1. Ru (P63/mmc), free-standing 1.17 nm thick (10-10) film, 10 atomic layers, both faces Ru-terminated and cut 0.78 Å above the next layer, with 8.7 N atoms/nm² adsorbed in an ordered layer on the top face: r²SCAN (remark: not checked against measurements; magnetic here, unlike the bulk, perhaps spuriously) adsorption energy per N atom (against ½ N2, negative if bound, without zero-point energy) -0.42 eV
2. NiSi (Pnma), free-standing 1.17 nm thick (010) film, 7 atomic layers, with 3.5 N atoms/nm² adsorbed in an ordered layer on the top face: RPBE on rescaled r²SCAN geometries (remark: not checked against measurements) adsorption energy per N atom (against ½ N2, negative if bound, without zero-point energy) -0.60 eV
3. RuAl (ruthenium monoaluminide) (Pm-3m, #221), substrate-free layer, 0.63 nm thick, parallel to the (110) plane, 3 atomic layers, with 7.9 N atoms/nm² adsorbed in an ordered layer on the top face: r²SCAN (remark: not checked against measurements) adsorption energy per N atom (against ½ N2, negative if bound, without zero-point energy) -0.15 eV